Simulation summary

DFT-LDA gives monoclinic Ta₂PtP₃F₃ (Cm) (remark: doubtful: it includes the strain energy of another functional's geometry) an E_form of -1.3 eV per atom.

MACE-MPA-0 (machine-learned potential) predicts that hexagonal SnHgCaSe₃ (P-6) has an E_form of -0.6 eV per atom.